DFT results

- TiMoN₂ (I4₁/amd): LDA calculated bandgap 0.00 eV